First-principles data

When randomly distributed H interstitials in CoSi2 (#225) (concentration of 12.1 per 100 host sites) is calculated with DFT (PBEsol) (remark: not fully relaxed), the root mean square deviation (RMSD) of atomic positions from the lattice sites is 0.11 angstrom, the largest principal strain against the perfect crystal at equal volume (in any cell, uncertain by up to 2 points) is 1.3 %, the average number of Si neighbors per interstitial atom is 3.9 and the average number of Co neighbors per interstitial atom is 1. When the reaction Mo(CO)6 → Mo(CO)5* + CO at a full inhibitor layer of HCOOH (bound by HCOOH + OH* → CHO2* + H2O; 4.1 per nm²), less one molecule per cell, on amorphous SiO2 with 4.1 OH per 100 Å² of surface (in-plane cell area 1.45 nm², pressure of the gas 10 Pa) is calculated with transition-state theory on rev-vdW-DF2//r2SCAN+rVV10 (remark: not checked against measurements; one patch of a glass that a learned potential made; the slab has a lower form; with estimated vibrations), the log10(r_net / s⁻¹) per site at 150 °C, competing reactions neglected is -14.1, the log10(r_net / s⁻¹) per site at 250 °C, competing reactions neglected is -11.3 and the log10(r_net / s⁻¹) per site at 350 °C, competing reactions neglected is -9.4. When the cleavage of the Ge–Te bond by HF in water for the GeH2(OH)-TeGeH3 cluster model of GeTe (plus 3 explicit H2O, etchant conc. 1 M, proceeding associatively) is calculated with PBE0-D3(BJ)/SMD//B3LYP-D4 (remark: this method missed its lab check), the relative Gibbs energy of the pre-reactive complex (25 °C, separated reactants as zero) is 13.8 kJ/mol, the ΔG‡(TS1) relative to separated reactants (Ge–F formation + 2 H transfers, 25 °C) is 53.1 kJ/mol, the G(adduct intermediate) − G(separated reactants) at 25 °C is 49.5 kJ/mol, the free energy of the second transition state (Ge–Te bond breaking) relative to the isolated reactants at 25 °C is 66.0 kJ/mol and the free energy of the product complex with respect to the isolated reactants at 25 °C is 52.7 kJ/mol. When a C atom (bonded to 2 H, N and C; one of 6 alike) of gaseous (tert-butylimido)tris(diethylamido)tantalum (Ta(NtBu)(NEt2)3) (isolated molecule) is calculated with r2SCAN ΔSCF on r2SCAN+rVV10 geometries (remark: its lab check passed, but lacked some of these elements), the vacuum-referenced C 1s core-level binding energy calibrated against one experimental peak is 290.69 eV, the C 1s core-level shift with respect to C bound to 4 H atoms in gaseous CH4 is -0.15 eV, the C 1s CLS in the initial-state approximation, relative to C bonded to 4 H in an isolated CH4 molecule is 1.08 eV and the screening term in ΔEB(C 1s) relative to C bound to 4 H in CH4(g) is -1.23 eV. We ran RPBE on an O vacancy near the interface of monoclinic HfO2 with its (001) face on amorphous SiO2 (5.9 Å into the monoclinic HfO2 from interface 1, total charge 0, reaction: among the atoms of the O vacancy + H2, a step that breaks Hf-H, Hf-H and Hf-H and forms Hf-H and Hf-H) (remark: one path at one site in one model; a more direct path may be much lower; not checked against measurements) and found that its Ea (forward) is 0.16 eV and its Ea,rev is 0.11 eV. When orthorhombic Pca2₁ HfO2 ((001)-oriented film, ε = -3% (biaxial), monodomain, x1 along the long cell axis, x3 along P referenced to fluorite) is calculated with DFT (r2SCAN) (remark: not checked against measurements), the stiffness coefficient C44 is 104 GPa, the stiffness coefficient C55 is 114 GPa and the stiffness coefficient C66 is 167 GPa. We ran transition-state theory on optB88-vdW//r2SCAN+rVV10 on (cyclopentadienyl)tris(dimethylamido)hafnium adsorbed on a full inhibitor layer of 1,2,4-triazole (bound by triazole + NH2* → C2H2N3* + NH3; 3.4 per nm²) on amorphous Si3N4 surface with 4.3 NH2 nm⁻² and 4.3 NH nm⁻² (in-plane cell area 1.16 nm², pressure of the gas 10 Pa) (remark: not checked against measurements; one patch of a glass that a learned potential made; the slab has a lower form; with estimated vibrations) and found that its lg θeq for molecular adsorption at 250 °C, with no reactions considered is -7.3. We ran RPBE-D3//r2SCAN+rVV10 on dicobalt hexacarbonyl tert-butylacetylene adsorbed on hydroxylated monoclinic ZrO2(-111), with 4.5 bridging OH per nm² (coverage 0.75 per nm², intact) (remark: not checked against measurements; at best metastable, as a reacted form is lower in r2SCAN+rVV10) and found that its E_slab+ads − E_slab − E_ads,free is -1.00 eV. We ran DFT (r2SCAN) on YPdGa2 (#63) (r2SCAN cell and atomic positions, with b > c > a) and found that its product of bulk resistivity and electron mean free path for current along a, with constant mean free path is 14.0 ×10⁻¹⁶ Ω m², its ρλ along the b axis at constant λ is 17.6 ×10⁻¹⁶ Ω m², its ρ₀λ product along c (constant mean free path approximation) is 16.4 ×10⁻¹⁶ Ω m² and its resistivity times electron mean free path (same λ for all states, from the directional mean of the conductivity) is 15.8 ×10⁻¹⁶ Ω m². When the reaction Sn (second layer) + Si (top layer) → Sn (top layer) + Si (second layer) (direct exchange between the top two layers; the two bonded atoms swap places directly, with no adatom or vacancy to help) on H/Si(001)-(2×1) with ε∥ = −1.5% (lateral cell area of 2.29 nm²) is calculated with r2SCAN+rVV10 (remark: not checked against measurements), the ΔE_rxn is -0.02 eV. We ran r2SCAN+rVV10 on SiHCl3 adsorbed on bare TiN(100) (coverage 0.86 per nm², intact) (remark: at best metastable, as a reacted form is lower in r2SCAN+rVV10) and found that its net Bader charge of the adsorbate is -0.06 e and its work function change upon adsorption is 0.76 eV. We ran RPBE on the Si vacancy on the Si-terminated (011) surface of MnP-type PdSi (unreconstructed surface, lowest-energy termination) (remark: the same calculation in r2SCAN missed its lab check on pure metals' adatoms; this ideal face wouldn't be stable in equilibrium) and found that its migration barrier across [100] is 1.08 eV and its Q⊥ (E_f + Em) for diffusion perpendicular to [100], stoichiometric crystal at 300 °C is 1.30 eV.